First-principles data

ZrSn2O6 (space group Pmn21), temperature: 300 by hybrid DFT (HSE06) → lattice thermal conductivity along c at 300 K by the Boltzmann equation in HSE06 22.47 W/(m K)
orthorhombic InS (space group Pnnm) by DFT (r2SCAN) → computed Kane energy of the transition across the least direct gap 2.46 eV
MgBe4TeSe4 (space group I-4), (312) face by r2SCAN+rVV10 → surface energy 0.6 J/m2
HfZr7N8 (space group Fm-3m) by anisotropic Eliashberg theory in r2SCAN → superconducting temperature by anisotropic Eliashberg theory in r2SCAN 14.1 K
Cs4CdGa12Bi6P4 (space group I-43m) by DFT (r2SCAN) → bulk modulus 47 GPa
GeNbOI4F (space group C2) by r2SCAN+D4 → volume 30 Å³/atom
Sr2CuBi (space group Fm-3m) by r2SCAN+rVV10 → formation energy -0.5 eV/atom
WSiP3 (space group P-3m1) by rev-vdW-DF2 → density 5.64 g/cm³, energy above competing phases 22 meV/atom
Hf3NbN4 (space group Pm-3m), (100) face by DFT (r2SCAN) → surface energy 1.6 J/m2
ZnInOF3 (space group Amm2) by r2SCAN+rVV10 → density 5.59 g/cm³, energy above competing phases 61 meV/atom, cohesive energy 4.07 eV/atom
Be3PoTe2 (space group Imm2) by hybrid DFT (HSE06) → computed band gap 2.4 eV
RuZn5 (space group I4), no spin by DFT (r2SCAN) → density 8.10 g/cm³, cohesive energy 2.41 eV/atom, states at Fermi level 0.427 per eV per atom
Ni2(PO4)F (space group P21/c) by DFT (r2SCAN) → computed least direct gap 2.23 eV
KMgHF2 (space group P2/m) by hybrid DFT (HSE06) → computed least direct gap 6.65 eV
LiCoO2 (space group Fd-3m) by DFT (r2SCAN) → bulk modulus 175 GPa [experimental value: LiCoO2 (R-3m): bulk modulus 149.2 GPa]
Mg4SnW2O12 (space group R-3), (0001) face by DFT (r2SCAN) → surface energy 0.8 J/m2
ScTi(BO3)2 (space group P21/c) by hybrid DFT (HSE06) → computed band gap 2.9 eV
GaAl2P3 (space group Amm2), (100) surface by DFT (r2SCAN) (remark: may be polar) → surface energy 1.1 J/m2
Li2Ra2(SO4)3 (space group P213) by hybrid DFT (HSE06) → volume 14 Å³/atom
HfTiNb4S18 (space group Pm) by vdW-DF-cx → volume 18 Å³/atom
SmAgBi2 (space group P4/nmm) by DFT (r2SCAN) (remark: 4f moments left out) → magnetic moment 0.0 μB/atom
CsSi8H (space group P21/m) by hybrid DFT (HSE06) → computed band gap 1.4 eV
Be5Al6O14 (space group P21) by DFT (r2SCAN) → computed band gap 5.9 eV
NaGaSb4 (space group F222) by r2SCAN+rVV10 → magnetic moment 0.0 μB/atom